According to DFT (r2SCAN), Pd3Cu2Au3 (space group Immm) has a field gradient Vzz (Cu) of -0.94 ×10²¹ V/m², a field gradient's asymmetry (Cu) of 0.06, a quadrupole coupling size (Cu) of 4.98 MHz and a highest NQR line (Cu) of 2.49 MHz.